Calculated properties

| Crystal | Space group | Method | a-axis plasma energy ħω_p [eV] | b-axis plasma frequency [eV] | ħω_p,c [eV] | Largest principal value of the plasma frequency tensor [eV] |
|---|---|---|---|---|---|---|
| LiZr₃Te₆ | P3̄m1, no. 164 | r²SCAN+rVV10 | 3.04 | 3.04 | 0.71 | 3.04 |
| Li2Pt2Sn | P-3m1 | r²SCAN+rVV10 | 7.62 | 7.62 | 2.92 | 7.62 |
| Ta₅Ge₂As | I4/mcm, no. 140 | r²SCAN+rVV10 | 4.80 | 4.80 | 4.82 | 4.82 |
| SrInBi | Pnma, no. 62 | r²SCAN+rVV10 | 1.09 | 1.69 | 1.34 | 1.69 |